DFT results

HSE06 hybrid DFT gives Cu₂InGaSe₂Te₂ [C2] (+1.5% biaxial strain in the (001) plane) a V/N of 26.8 Å^3/atom.
r2SCAN+rVV10 predicts that NiY₂GeO₆ [R3̄] has a V/N of 10.8 Å^3/atom.